{"formula": "anatase TiO2:Ga,Ta (2 Ga and 2 Ta at Ti sites, 8-formula-unit cell)", "case": "minimum-energy configuration among those examined, no residual stress, sp. gr. C2/m, anatase parent-cell axes (a ≤ b), monodomain at constant strain and 0 K", "xc": "LDA", "remark": "the same calculation in r2SCAN+rVV10 missed its lab check", "average total (electronic + ionic) dielectric constant": 28.1, "a-axis static dielectric constant": 33.5, "static dielectric constant along b": 31.8, "static dielectric constant along c": 19.1}
{"formula": "polar orthorhombic (Pca21) ZrO2 with Sn on 6.25% of the cation sites and uncompensated vacancies on 1.56% of the O sites", "case": "stress-free, one quasi-random Zr30Sn2O63 cell", "xc": "PBEsol", "remark": "not checked against measurements", "one third of the trace of the static dielectric tensor at fixed strain": 27.0, "mean electronic dielectric constant": 5.62, "ε_11^S (static, a = long axis)": 23.0, "b-axis static k value at fixed strain": 28.8, "κ along the polar axis c (static, fixed strain)": 29.2}
{"formula": "Pca2₁ HfO2 with 12.5% Nb on cation sites and 6.25% N on anion sites", "case": "stress-free, Hf28Nb4O60N4 SQS supercell, one configuration", "xc": "r2SCAN", "one third of the trace of the static dielectric tensor at fixed strain": 24.3, "ε_11^S (static, a = long axis)": 21.3, "b-axis static k value at fixed strain": 26.3, "κ along the polar axis c (static, fixed strain)": 25.2}
{"formula": "C-doped m-Hf0.5Zr0.5O2 (P21/c), 3.12 cat% C", "case": "stress-free, Zr16Hf15CO64 SQS supercell, one configuration", "xc": "LDA", "one third of the trace of the static dielectric tensor at fixed strain": 17.7, "lowest principal static κ at fixed strain": 15.1, "intermediate principal low-frequency dielectric constant at constant strain, ionic plus electronic": 18.5, "largest principal static dielectric constant at fixed strain": 19.6}
{"formula": "Sr-doped monoclinic HfO2 (P21/c) with Sr on 3.12% of cation sites and charge-compensating vacancies on 1.56% of O sites", "case": "coherent with the (001) plane of the polar phase at -3% biaxial strain, in its own most stable orientation, one SQS supercell (Hf31SrO63)", "xc": "r2SCAN+rVV10", "remark": "not checked against measurements", "one third of the trace of the static dielectric tensor at fixed strain": 16.5, "static relative permittivity perpendicular to the film plane, strain held fixed, long axis along the normal and twofold axis lying in the plane": 14.7, "mean electronic dielectric constant": 4.59, "lowest principal static κ at fixed strain": 14.2, "intermediate principal low-frequency dielectric constant at constant strain, ionic plus electronic": 17.3, "largest principal static dielectric constant at fixed strain": 18.1}
{"formula": "perovskite CaTiO3", "case": "(001) film at +1% biaxial strain, space group P1, pseudocubic axes a ≤ b, single domain at 0 K and fixed strain", "xc": "PBEsol", "remark": "the same calculation in r2SCAN+rVV10 missed its lab check; functionals disagree on how polar it is; the cell is polar, so this may be a frozen ferroelectric's response; r2SCAN+rVV10 overestimates undoped CaTiO3's permittivity", "average total (electronic + ionic) dielectric constant": 187, "zero-frequency dielectric constant for E ⊥ film plane": 168, "a-axis static dielectric constant": 193, "static dielectric constant along b": 199, "static dielectric constant along c": 168}
{"formula": "t-ZrO2:La (P42/nmc) with 6.25% La on the cation sublattice and 1.56% charge-compensating V_O on the O sublattice", "case": "coherent with the (111) plane of the polar phase at -3% biaxial strain, in its own most stable orientation, one SQS supercell (Zr30La2O63)", "xc": "r2SCAN", "remark": "the same calculation in r2SCAN+rVV10 missed its lab check; the tetragonal cell is distorted, and is tetragonal only on average; functionals disagree widely", "one third of the trace of the static dielectric tensor at fixed strain": 34.8, "out-of-plane static permittivity at fixed strain, fourfold axis about 55° from the film normal": 38.8, "lowest principal static κ at fixed strain": 18.3, "intermediate principal low-frequency dielectric constant at constant strain, ionic plus electronic": 34.2, "largest principal static dielectric constant at fixed strain": 51.9}
{"formula": "polar orthorhombic (Pca21) Hf0.5Zr0.5O2 with Gd on 6.25% of the cation sites and compensating vacancies on 1.56% of the O sites", "case": "(001) film at -2% biaxial strain, one quasi-random Hf15Zr15Gd2O63 cell", "xc": "r2SCAN", "remark": "not checked against measurements", "one third of the trace of the static dielectric tensor at fixed strain": 22.3, "static dielectric constant normal to the film at fixed strain": 25.0, "mean electronic dielectric constant": 4.83, "ε_11^S (static, a = long axis)": 19.2, "b-axis static k value at fixed strain": 22.8, "κ along the polar axis c (static, fixed strain)": 25.0}
{"formula": "perovskite SrTiO3 with 2 Ga for Ti and 1 O vacancy in 4 formula units", "case": "lowest arrangement found, stress-free, space group Amm2, pseudocubic axes a ≤ b ≤ c, single domain at 0 K and fixed strain", "xc": "LDA", "remark": "the same calculation in r2SCAN+rVV10 missed its lab check; its symmetry isn't settled; omits the quantum motion that keeps real SrTiO3 non-polar", "average total (electronic + ionic) dielectric constant": 41.6, "a-axis static dielectric constant": 36.0, "static dielectric constant along b": 63.7, "static dielectric constant along c": 25.2}
{"formula": "Fe-substituted polar orthorhombic ZrO2 with Fe on 6.25% of cation sites and 1.56% of the O sites vacant to compensate it", "case": "stress-free, Zr30Fe2O63 SQS supercell, one configuration", "xc": "PBEsol", "one third of the trace of the static dielectric tensor at fixed strain": 28.0, "ε_11^S (static, a = long axis)": 23.4, "b-axis static k value at fixed strain": 29.5, "κ along the polar axis c (static, fixed strain)": 30.9}
{"formula": "Lu-doped monoclinic Hf0.5Zr0.5O2 (P21/c) with Lu on 6.25% of cation sites and charge-compensating vacancies on 1.56% of O sites", "case": "coherent with the (001) plane of the polar phase at -2% biaxial strain, in its own most stable orientation, one SQS supercell (Hf15Zr15Lu2O63)", "xc": "r2SCAN", "remark": "not checked against measurements", "one third of the trace of the static dielectric tensor at fixed strain": 17.7, "static relative permittivity perpendicular to the film plane, strain held fixed, long axis along the normal and twofold axis lying in the plane": 15.4, "mean electronic dielectric constant": 4.67, "lowest principal static κ at fixed strain": 15.0, "intermediate principal low-frequency dielectric constant at constant strain, ionic plus electronic": 18.8, "largest principal static dielectric constant at fixed strain": 19.2}
{"formula": "P42/nmc-phase HfO2 with 3.12% La and 3.12% Al cation substitution, compensated by vacancies on 1.56% of the O sites", "case": "stress-free, Hf30LaAlO63 SQS supercell, one configuration", "xc": "r2SCAN+rVV10", "remark": "this method missed its lab check; the tetragonal cell is distorted, and is tetragonal only on average", "one third of the trace of the static dielectric tensor at fixed strain": 27.3, "lowest principal static κ at fixed strain": 23.9, "intermediate principal low-frequency dielectric constant at constant strain, ionic plus electronic": 25.5, "largest principal static dielectric constant at fixed strain": 32.6}